DFT results

When Rb2CaCl4 in I4/mmm is calculated with PBEsol, the formation energy from the elements is -2.21 eV atom⁻¹. We ran LDA on cubic Li4HF3 in #221 and found that its formation energy from the elements is -2.61 eV atom⁻¹. We ran rVV10 on W2CrSe4Te2 in P3m1 (remark: not the ground state; doubtful) and found that its formation energy from the elements is -0.28 eV atom⁻¹. When monoclinic Mg5ZnSSe2Te3 in #6 is calculated with MACE-MPA-0 (machine-learned potential), the formation energy from the elements is -0.99 eV atom⁻¹. We ran LDA on trigonal TaSn3S4Se4 in #156 (remark: doubtful: it includes the strain energy of another functional's geometry) and found that its formation energy from the elements is -0.29 eV atom⁻¹. We ran PBEsol on orthorhombic Ga3B2As4Sb in #44 and found that its formation energy from the elements is 0.02 eV atom⁻¹. We ran r2SCAN+D3(BJ) on Mg2Hg3Zn3Te8 in P3m1 (remark: doubtful: it includes the strain energy of another functional's geometry) and found that its formation energy from the elements is -0.49 eV atom⁻¹. When rhombohedral LuCuSe2 in #166 is calculated with SCAN (remark: doubtful: it includes the strain energy of another functional's geometry), the formation energy from the elements is -1.18 eV atom⁻¹. When Bi2In2STe5 in R3m is calculated with HSE06 (remark: doubtful: it includes the strain energy of another functional's geometry), the formation energy from the elements is -0.29 eV atom⁻¹. We ran MACE-MPA-0 (machine-learned potential) on Zn2HfSnO6 in P21/c and found that its formation energy from the elements is -2.19 eV atom⁻¹. When hexagonal tin dioxide in #182 is calculated with r2SCAN+D3(BJ), the formation energy from the elements is -1.38 eV atom⁻¹. Experimentally, SnO2 (tetragonal, P42/mnm) has a formation enthalpy of -580.7 kJ/mol (298 K). When cubic MnSi4 in #229 is calculated with HSE06 (remark: doubtful), the formation energy from the elements is 0.38 eV atom⁻¹.